hydrogen-covered silicon (001) 2×1 surface, reaction Si3H8(g) + H* → SiH3* + Si2H6(g) (exchange with a surface group; the molecule's Si atom gives one of its own H atoms to the leaving group, and takes the surface's) at a surface Ge atom next to Ge, surface cell area 2.36 nm²; transition-state theory on rev-vdW-DF2//r2SCAN+rVV10 (remark: not checked against measurements); log10[k(800 °C)/s⁻¹], starting from the adsorbed state: 5.2; log10[k(1000 °C)/s⁻¹], starting from the adsorbed state: 6.4
Mo (Im-3m), [111] compression with full transverse and shear relaxation; r²SCAN (remark: past the first instability in r2SCAN); compressive Cauchy stress at a compressive strain of 24%: 200.3 GPa; compressive Cauchy stress at a compressive strain of 26%: 244.9 GPa; compressive Cauchy stress at a compressive strain of 28%: 295.7 GPa; compressive Cauchy stress at a compressive strain of 30%: 357.8 GPa
clean Cu(111), reaction [C5H4N]* + Hf(NEtMe)4 → NEtMe* + [C5H4N]Hf(NEtMe)3* (Hf(NEtMe)4 = tetrakis(ethylmethylamido)hafnium) at a full inhibitor layer of pyridine (bound by pyridine → C5H4N* + ½ H2; 4.7 per nm²), less one molecule per cell,, 1.48 nm² surface unit cell; r2SCAN+rVV10 (remark: not checked against measurements; a surface atom is drawn up, over an unknown barrier; from a constrained structure, not a true saddle); ETS − E(separated reactants): 2.03 eV; energy barrier with respect to the adsorbed state: 3.17 eV
pair of neutral Ti and As atoms in vacuum, state: lowest found, energy reference: free atoms; scalar-relativistic r2SCAN (remark: not checked against measurements; r2SCAN's free Ti atom has a configuration that isn't the lowest in CCSD(T)); pair interaction energy at an interatomic distance of 0.9 Å: 168.7 eV; pair interaction energy at an interatomic distance of 1 Å: 107.6 eV; pair interaction energy at an interatomic distance of 1.1 Å: 68.10 eV; pair interaction energy at an interatomic distance of 1.2 Å: 43.37 eV; pair interaction energy at an interatomic distance of 1.3 Å: 27.64 eV; pair interaction energy at an interatomic distance of 1.4 Å: 17.10 eV
Si on the Ni sublattice at the Σ3 (111)[1-10] symmetric tilt GB of CaF2-type NiSi2, one antisite atom per 0.88 nm²; r²SCAN (remark: not checked against measurements); E_seg at the most stable segregation site, relative to a substitutional site in bulk NiSi2 (negative if bound): -0.99 eV
α-quartz SiO2 (P3221), boron–arsenic defect pair (BSi–AsSi), charge +1, spin 1/2, about C1 symmetry, nucleus: B with 4 O at 1.38 to 1.51 Å, part of the defect, 1.49 Å from the atom with the most spin; r2SCAN on HSE06 geometries (remark: HSE06, which gave the structure, may spread the hole too far; in a test radical the isotropic part was over 25% off the all-electron value); isotropic hyperfine parameter a for ¹¹B: -20.3 MHz; axial part b of the boron-11 hyperfine tensor (where A∥ = a + 2b): -2.28 MHz
the gas-phase dissociation MeNH2⁺ → CH3⁺ + NH2, parent molecule: methylamine; ωB97M-V//ωB97X-D3(BJ) (remark: not checked against measurements); energy change on dissociation at 0 K: 4.40 eV
gas-phase dissociative electron attachment e⁻ + Hf(NH2)(NMe2) → Hf(NH2) + NMe2⁻; B2GP-PLYP-D3(BJ)//ωB97X-D3(BJ) (remark: not checked against measurements); thermodynamic threshold (T = 0 K): 3.61 eV
diamond cubic Si (Fd-3m), interstitial Fe next to interstitial H, charge 0, spin 3/2, about Cs symmetry, nucleus: H with 1 Si at 1.58 Å, part of the defect, 3.47 Å from the atom with the most spin; HSE; ¹H isotropic hyperfine coupling constant: 6.66 MHz; ¹H dipolar hyperfine coupling T (A∥ = a_iso + 2T): 1.64 MHz; net spin within the atom's Voronoi cell: 0.016 electrons; Ns↑ − Ns↓ in the atom's PAW sphere: 0.005 electrons
HCHO(ads) → CH2(ads) + O(ads) on NiAl(110) with mixed Al/Ni termination; harmonic transition-state theory on optB88-vdW//rev-vdW-DF2 (remark: the same calculation in rev-vdW-DF2 missed its lab check on barriers); log10 k_fwd (s⁻¹) at 200 °C: 7.0; log10 k_fwd (s⁻¹) at 300 °C: 8.1; log10 k_fwd (s⁻¹) at 400 °C: 8.9; log10 of the reverse reaction rate per site in s⁻¹ at unit coverages and 300 °C: 2.9; log10 of the reaction probability per gas-surface collision at 300 °C: 0.0
Al5W (P6322), (10-11) slab, outer planes as cut: W/Al/Al/Al at depths of 0.0/0.3/0.6/1.0 Å; optB88-vdW//rev-vdW-DF2 (remark: not checked against measurements); γ_surf (at mid-range chemical potentials): 2.18 J/m2
the aqueous cleavage of the Si-F bond of SiH2(SiH3)-F (a cluster model of silicon after a halogen's etch) by water (helped by HF), 3 further explicit waters, etchant at 1 mol/L, associative path; ωB97M-V/SMD//B3LYP-D4 (remark: this method missed its lab check); overall free-energy barrier ΔG‡ (25 °C, largest climb from the reactants or any earlier minimum): 59.1 kJ mol⁻¹; common logarithm of the transition-state theory (TST) rate per bond per second in 1 molar etchant at 25 °C: 2.4; log10 of the dilute-limit bimolecular TST rate constant per bond in M⁻¹ s⁻¹ at 25 °C: 2.4